{"compound": "Sr2TaO4", "space_group": "I4/mmm", "system": "neutral O vacancy (next to 2 Ta), 35-atom cell", "method": "PBEsol", "near-Fermi-level density of states (DOS, window half-width ≈ 0.4 eV) [states/eV per atom]": 0.261}
{"compound": "Ti3TaC4", "space_group": "Cmmm", "system": "Ti-site Mn (site 1 of 2), 1 in 12", "method": "PBEsol", "near-Fermi-level density of states (DOS, window half-width ≈ 0.4 eV) [states/eV per atom]": 0.262, "spin polarization P close to the Fermi level [%]": -8.14, "total spin moment per cell [μB]": 1.993, "largest on-site spin moment [μB]": 1.986}
{"compound": "Pt2Te3", "space_group": "C2/m", "system": "Pt-site Ge (next to 3 Pt and 3 Te), 1 in 12", "method": "HSE06", "near-Fermi-level density of states (DOS, window half-width ≈ 0.4 eV) [states/eV per atom]": 0.262}
{"compound": "AlCo3WTi2Ge2", "space_group": "Pm", "method": "LDA", "near-Fermi-level density of states (DOS, window half-width ≈ 0.4 eV) [states/eV per atom]": 0.856, "largest on-site spin moment [μB]": 0.000}